DFT results

KNaTeO4 [P21/m]
functional: r2SCAN
theoretical least direct gap: 3.45 eV
theoretical band gap with spin-orbit coupling: 3.44 eV

CuPtSr2P2 [P-6m2, No. 187]
functional: r2SCAN
interband ε2 (0.5 eV): 7.1
interband ε2 (0.75 eV): 0.48
interband ε2 (1 eV): 4.7
interband ε2 (1.25 eV): 15
interband ε2 (1.5 eV): 16
interband ε2 (2 eV): 6.1

Ag2Sr5N [Fmmm, No. 69]
functional: r2SCAN+rVV10
unscreened plasma energy of free electrons: 2.69 eV
least unscreened plasma energy over polarisations: 2.32 eV
lowest plasmon: 4.32 eV
width of clear window above plasmon: 0.00 eV
plasmonic quality −ε1/ε2 at 633 nm: 0.39
sunlight absorbed by an opaque piece: 50 %

MnLaGe3 [P6_3/mmc, No. 194]
functional: r2SCAN
colour CIELAB (L*): 78
colour CIELAB (a*): 2
colour CIELAB (b*): -1
colour CIELAB (C*): 2

InCu5Ca [R-3m, No. 166]
functional: r2SCAN
plasma frequency: 4.69 eV
rms Fermi velocity: 5.96 ×10⁵ m/s
resistivity times mean free path: 14.2 ×10⁻¹⁶ Ω m²
lowest plasma frequency: 4.08 eV
highest plasma frequency: 5.70 eV
resistivity times mean free path along best axis: 10.3 ×10⁻¹⁶ Ω m²

Bi2Ba3O [Cmcm, No. 63]
functional: r2SCAN+rVV10
permittivity at 633 nm (ε1): 4.9
permittivity at 633 nm (ε2): 2.4

Cu2PSe4 [I-42m]
functional: r2SCAN
reflectance (450 nm): 23 %
reflectance (550 nm): 22 %
reflectance (633 nm): 24 %
reflectance (650 nm): 22 %

C14H40N6O16 [P-1]
functional: r2SCAN+rVV10 shifted to the HSE06 gap
refractive index at long wavelengths: 1.56
electronic permittivity: 2.42
refractive index at 589 nm: 1.57
birefringence at long wavelengths: 0.132
birefringence at 589 nm: 0.141
Abbe number: 62

RhMg8Ge2 [C2/m, No. 12]
functional: r2SCAN
reflectance (450 nm): 63 %
reflectance (550 nm): 59 %
reflectance (633 nm): 59 %
reflectance (650 nm): 59 %

Ga2Ni2ScLa [P-3m1, No. 164]
functional: r2SCAN
width of hyperbolic range: 0.00 eV
mean interband ε2 from 800 to 2500 nm: 36

Y4InSnN [Cmcm]
functional: r2SCAN
field gradient Vzz (In): -3.25 ×10²¹ V/m²
field gradient's asymmetry (In): 0.00
quadrupole coupling size (In): 60.6 MHz
highest NQR line (In): 10.1 MHz
field gradient Vzz (Sn): -5.42 ×10²¹ V/m²
field gradient's asymmetry (Sn): 0.00

Zn2AgTi [P4/mmm, No. 123]
functional: r2SCAN
states at the Fermi level per eV per atom of its element (Ti 3d): 0.82
states at the Fermi level per eV per atom of its element (Ag 4d): 0.034
states at the Fermi level per eV per atom of its element (Zn 3d): 0.010